First-principles data

When 2H-CdI$_{2}$ is calculated with PBE+D3(BJ), the formation energy per atom is -0.9 eV/atom. When it is measured, the formation enthalpy is -203 kJ/mol (CdI2 type).
When BaCaHf$_{2}$O$_{6}$ (barium calcium hafnium oxide) [No. 123] is calculated with DFT-LDA, the formation energy per atom is -3.6 eV/atom.
We ran DFT (PBEsol) on pseudobrookite Fe$_{2}$TiO$_{5}$ (-1.5% equibiaxial strain in (100)) and found that its d$_{max}$ from Ti to its first coordination shell is 2.043 angstrom and its strain perpendicular to the (100) plane is 1.547 %.
When CaCdZnSb$_{2}$ (calcium cadmium zinc antimonide) [No. 156] (ε$_{biax}$ = +2% in the (0001) plane, all other strains zero) is calculated with DFT (PBE), the density of states within about 0.2 eV of the Fermi energy is 0.052 states/eV per atom, the elastic strain energy is 6.622 meV/atom and the direction-averaged in-plane stress σ$_{ip}$ (positive for tension) is 1.881 GPa.
We ran optB88-vdW on YScGa2N4 [R3m] and found that its computed electronic band gap is 0.7 eV.
When cubic BaTiO$_{3}$ (+2% [001] uniaxial strain) is calculated with DFT (PBEsol), the effective mass of electrons is 0.57 mₑ. In experiments on unstrained BaTiO3 (phase not stated), the electron mass is 10 m_e (smallest effective mass, slightly oxygen-deficient).
When ZnGeHf$_{2}$P$_{4}$ [No. 82] is calculated with DFT (PBE), the average volume per atom is 24 Å3/atom.
When ScInO3 [R3c] (at 6 GPa) is calculated with DFT (PBEsol), the static ε$_{r}$ is 15.
We ran r2SCAN meta-GGA on MgHgZn$_{3}$S$_{5}$ (magnesium mercury zinc sulfide) [No. 160] (remark: doubtful: it includes the strain energy of another functional's geometry) and found that its formation energy per atom is -0.9 eV/atom.
When MnPt [P4/mmm] (+3% biaxial strain in the (001) plane) is calculated with DFT (PBEsol) (remark: doubtful: the run may have ended in a false, metastable or unconverged electronic or spin state), the length of lattice vector a is 2.826 angstrom, the unit-cell edge length c is 3.571 angstrom, the calculated density is 14.56 g/cm^3, the average nearest-neighbor distance ⟨d$_{NN}$⟩ is 2.680 angstrom, the distance from manganese to the closest atom in its first coordination shell is 2.680 angstrom and the d$_{max}$ from Mn to its first coordination shell is 2.826 angstrom. Experiment gives unstrained MnPt (β1, primitive tetragonal, P4/mmm) a = 2.827 Å (50 at.% Pt, c/a = 1.298, X-ray diffraction).
When HfSe$_{2}$ (hafnium selenide) [No. 205] is calculated with rev-vdW-DF2 (remark: doubtful: the gap is so narrow that the bands may be crossed or inverted), the computed electronic band gap is 0.0 eV. In experiments on HfSe2 (P-3m1), the band gap is 1.13 eV.
When Pb$_{2}$ZrTiO$_{6}$ (lead zirconium titanium oxide) [No. 25] (-1% equibiaxial strain in (001)) is calculated with r2SCAN meta-GGA, the lowest optical phonon frequency at Γ (imaginary shown as negative) is 47.61 1/cm.